[HSE06] Al2ZrTe4 in R3m: theoretical band gap = 0.00 eV